B3LYP-D4/C-PCM run on the second intermediate in the aqueous cleavage of the Ga-As bond of Ga(OH)2(H2O)-AsH2 (a cluster model of GaAs) by HF2⁻, 3 further explicit waters, etchant at 1 mol/L, a path on which the metal first binds the new group; at this point: with the bond whole and a new group other than water on the metal finished: d(Ga–As) for the bond to the leaving group = 2.848 Å, new bond–leaving group bond angle = 178 degrees